Calculated properties

AlMe2Cl adsorbed on the bare GaP(110) surface, undissociated, 0.80 molecules/nm² / r²SCAN+rVV10 / shortest adsorbate–surface Al–P distance 2.45 angstrom / shortest adsorbate–surface Cl–Ga distance 2.42 angstrom / largest Al-Cl bond length change upon adsorption 0.177 angstrom / largest Al-C bond length change upon adsorption 0.036 angstrom